Compound & Space group & Case & Functional & Remark & Result \\
\hline
HgZn$_{3}$STe$_{3}$ & No. 156 & +2.4% biaxial strain in the (10-10) plane & GAM & - & elastic strain energy 5.704 meV atom⁻¹; mean biaxial stress (tension positive) 1.369 GPa \\
Ge5Si3 & Cm & -2% biaxial strain in the (010) plane & GGA-PBEsol & - & elastic strain energy 9.881 meV atom⁻¹; mean biaxial stress (tension positive) -3.734 GPa \\
CdZn$_{6}$S$_{7}$ & No. 160 & +3.6% shear strain between [11-20] and [0001] & GGA-PBEsol & - & elastic strain energy 2.122 meV atom⁻¹; τ 0.945 GPa \\
ZnTiN$_{2}$ & No. 122 & +1.5% biaxial strain in the (001) plane & SG4 & - & elastic strain energy 2.450 meV atom⁻¹; mean biaxial stress (tension positive) 2.258 GPa \\
AlPbO3 & P-31m & +0.5% uniaxial strain along [11-20] & r²SCAN & - & elastic strain energy 0.200 meV atom⁻¹; uniaxial tensile stress (negative in compression) 0.864 GPa \\
Zn$_{3}$WN$_{4}$ & No. 121 & -3% biaxial strain in the (100) plane, other dimensions held & r²SCAN & doubtful: two programs disagree under PBEsol & elastic strain energy 26.63 meV atom⁻¹ \\
Ca2HgF6 & Immm & +1.2% biaxial strain in the (001) plane & r²SCAN & - & elastic strain energy 1.631 meV atom⁻¹; mean biaxial stress (tension positive) 1.565 GPa \\
BiSbGeO$_{5}$ & No. 8 & +2.4% uniaxial strain along [001], other dimensions held & GGA-PBEsol & - & elastic strain energy 2.813 meV atom⁻¹; uniaxial tensile stress (negative in compression) 2.551 GPa \\
AgSnGaF$_{6}$ & No. 149 & -1% biaxial strain in the (11-20) plane & DFT-LDA & - & elastic strain energy 0.045 meV atom⁻¹; mean biaxial stress (tension positive) -0.073 GPa \\
FrYSe2 & R-3m & -1.6% uniaxial strain along [11-20] & mBEEF & - & elastic strain energy 1.742 meV atom⁻¹; uniaxial tensile stress (negative in compression) -0.919 GPa \\
Na3InP2 & Ibam & -3% biaxial strain in the (001) plane, other dimensions held & PET-OMat-S (machine-learned potential) & - & elastic strain energy 7.662 meV atom⁻¹; mean biaxial stress (tension positive) -1.553 GPa \\
Ag$_{2}$SiS$_{3}$ & No. 9 & -1% uniaxial strain along [010] & MS0 & - & elastic strain energy 0.463 meV atom⁻¹; uniaxial tensile stress (negative in compression) -0.636 GPa \\
HfSn$_{3}$S$_{3}$Se$_{5}$ & No. 156 & +1.5% uniaxial strain along [11-20] & r²SCAN+D3(BJ) & - & elastic strain energy 1.913 meV atom⁻¹; uniaxial tensile stress (negative in compression) 1.622 GPa \\
MgZnO$_{2}$ & No. 12 & -3% uniaxial strain along [010], other dimensions held & MACE-MPA-0+D3(BJ) (machine-learned potential) & - & elastic strain energy 8.550 meV atom⁻¹; uniaxial tensile stress (negative in compression) -9.691 GPa \\
K$_{2}$ScSbTe$_{3}$S & No. 6 & +2.4% uniaxial strain along [001] & MACE-MPA-0 (machine-learned potential) & - & elastic strain energy 2.274 meV atom⁻¹; uniaxial tensile stress (negative in compression) 0.920 GPa \\
Mg$_{3}$Cd$_{3}$Se$_{2}$Te$_{4}$ & No. 156 & -0.5% biaxial strain in the (0001) plane & DFT-LDA & - & elastic strain energy 0.378 meV atom⁻¹; mean biaxial stress (tension positive) -0.386 GPa \\
Mg2Al2Te4Se & P-3m1 & +1% uniaxial strain along [1-100] & r²SCAN+D3(BJ) & - & elastic strain energy 0.577 meV atom⁻¹; uniaxial tensile stress (negative in compression) 0.651 GPa \\
Sr$_{3}$Ag$_{2}$Mg$_{2}$P$_{4}$ & No. 164 & -2% biaxial strain in the (10-10) plane & GGA-PBEsol & - & elastic strain energy 7.181 meV atom⁻¹; mean biaxial stress (tension positive) -2.619 GPa \\
B1 InAs & - & -4.5% uniaxial strain along [110] & PET-MAD-S 1.6 (machine-learned potential) & - & elastic strain energy 10.64 meV atom⁻¹; uniaxial tensile stress (negative in compression) -3.499 GPa \\
Ti2Pt2GeSi & P-4m2 & -1.2% biaxial strain in the (001) plane & SevenNet-l3i5 (machine-learned potential) & - & elastic strain energy 2.123 meV atom⁻¹; mean biaxial stress (tension positive) -1.623 GPa \\
Ga$_{3}$AlPAs$_{3}$ & No. 156 & +2% biaxial strain in the (0001) plane, other dimensions held & r²SCAN+D4 & - & elastic strain energy 10.46 meV atom⁻¹; mean biaxial stress (tension positive) 3.655 GPa \\
HfSc3Ta4Ga4 & I4mm & -4.5% uniaxial strain along [100] & HSE & doubtful & elastic strain energy 37.63 meV atom⁻¹ \\
Zn$_{3}$In$_{2}$O$_{6}$ & No. 160 & +1.5% biaxial strain in the (0001) plane & r²SCAN & - & elastic strain energy 5.129 meV atom⁻¹; mean biaxial stress (tension positive) 4.179 GPa \\
Co$_{4}$N & No. 221 & -3% biaxial strain in the (111) plane & SevenNet-0 (machine-learned potential) & - & elastic strain energy 18.91 meV atom⁻¹; mean biaxial stress (tension positive) -10.18 GPa \\